First-principles data

rev-vdW-DF2 run on Mo(CO) adsorbed on Mo(110) finished: d_min(Mo_ads-Mo_surf) = 2.41 Å, nearest surface Mo distance from adsorbate C = 2.12 Å, nearest surface Mo distance from adsorbate O = 2.09 Å, Mo–C bond length in the adsorbate = 2.09 Å, C–O bond length in the adsorbate = 1.31 Å